When gallium interstitial close to the amorphous Al2O3/amorphous InGa3Zn2O8 interface (z = 5.2 Å into a-Al2O3 (z = 0 at interface 2), nearest bonded atoms 4 O at q = +3 and 1 O at q = +1) is calculated with HISS (remark: one site in one model; one charge is only metastable; the same calculation in HSE06 missed its lab check), the defect level (+3/+2) above E_V of a-InGa3Zn2O8 is 4.24 eV, the defect level (+3/+1) above E_V of a-InGa3Zn2O8 is 4.03 eV and the defect level (+2/+1) above E_V of a-InGa3Zn2O8 is 3.82 eV.
We ran HISS on oxygen interstitial close to the amorphous HfO2/amorphous InGa3Zn2O8 interface (0.0 Å into amorphous HfO2 from interface 2, bonded to 2 O at charge +2 and to 2 Hf + 1 In + 1 Zn at charge -2) (remark: one site in one model; a metastable level in HSE06; includes a wider rearrangement of the stack; the defect moves or rebonds away from this site; not converged with the cell's size; the same calculation in HSE06 missed its lab check) and found that its defect level (0/-1) above E_V of a-InGa3Zn2O8 is 2.53 eV and its defect level (-1/-2) above E_V of a-InGa3Zn2O8 is 2.07 eV.